DFT results

cubic Mo (#229), unsupported (100) film with a thickness of 1.1 nm, made, 7 atomic planes, ordered array of 10.1 Cl adatoms per nm² on the upper surface
functional: PBEsol on rescaled r2SCAN geometries
remark: not checked against measurements; the adsorbed atoms are so close that they probably repel and overlap
adsorption energy per Cl atom (against ½ Cl2, negative if bound, without zero-point energy): -2.83 eV

cubic NiAl (#221), unsupported (100) film with a thickness of 1.29 nm, made, 9 atomic layers, Al-terminated on both sides, ordered Cl adlayer of 6.1 atoms/nm² on the top surface
functional: RPBE on rescaled r2SCAN geometries
remark: not checked against measurements
adsorption energy per Cl atom (against ½ Cl2, negative if bound, without zero-point energy): -2.44 eV